When Bi incorporated on the Ge sublattice in Sc2Ge (space group P4/nmm) (1 in 8) is calculated with SOGGA, the substitutional energy is 0.35 eV. We ran PET-OMat-S (machine-learned potential) on Y incorporated on the Sn sublattice in ilmenite cadmium metastannate (1 in 8) and found that its substitutional energy is -3.21 eV. When Br incorporated on the F sublattice (site 1 of 6) in MgScAg2F7 (space group Imm2) (1 in 28) is calculated with r²SCAN, the substitutional energy is 2.59 eV. We ran r²SCAN+SOC on Hf incorporated on the Zr sublattice (13-fold site) in Zr6CoSn2 (space group P-62m) (1 in 18) (remark: doubtful: it includes the strain energy of another functional's geometry) and found that its substitutional energy is 0.23 eV. We ran DFT-LDA on Nb substituting for W in W2OF8 (space group C2/m) (1 in 6) and found that its substitutional energy is -2.98 eV. When Hf incorporated on the Ti sublattice in Ti2Mo (space group I4/mmm) (1 in 18) is calculated with MACE-MPA-0 (machine-learned potential), the substitutional energy is 0.11 eV. When S substituting for O in NaBa2O6I (space group I4/mmm) (1 in 18) is calculated with r²SCAN (remark: doubtful), the substitutional energy is 3.38 eV. We ran r²SCAN+D3(BJ) on Zr incorporated on the Ta sublattice in NaBi2TaO6 (space group R3) (1 in 4) (remark: doubtful: it includes the strain energy of another functional's geometry) and found that its substitutional energy is 0.67 eV.